First-principles data

| formula | symmetry | system | method | result |
|---|---|---|---|---|
| CsGaSnS$_4$ | P2/c, no. 13 | - | r2SCAN+rVV10 with independent particles and HSE06's gap | spread of the onset of absorption between polarisations 1.08 eV; electronic permittivity by independent particles 4.34; limiting solar efficiency of a film 500 nm thick 6.0 %; absorption coefficient at 589 nm 0.00 per μm |
| Dy$_9$S$_8$F$_{11}$ | C2/m, no. 12 | - | r2SCAN+rVV10 with independent particles and HSE06's gap | spread of the onset of absorption between polarisations 1.31 eV; electronic permittivity by independent particles 5.14; limiting solar efficiency of a film 500 nm thick 8.9 %; absorption coefficient at 589 nm 0.00 per μm |
| TbCuO3 | Pnma | - | r2SCAN+U with independent particles and r2SCAN+U's gap | spread of the onset of absorption between polarisations 0.07 eV; electronic permittivity by independent particles 11.35; absorption coefficient at 589 nm 49.30 per μm; limiting solar efficiency of a film 30 nm thick 23.0 % |
| Ba$_7$SrCaSi$_{12}$O$_{15}$(CN$_2$)$_6$N$_8$ | P1, no. 1 | gap: own, wavelength: 546, thickness: 500 | r2SCAN with independent particles and PBE0's gap | spread of the onset of absorption between polarisations 0.61 eV; absorption coefficient at 546 nm 0.00 per μm; limiting solar efficiency of a film 500 nm thick 0.0 %; electronic permittivity by independent particles 3.00; Abbe number 50.4 |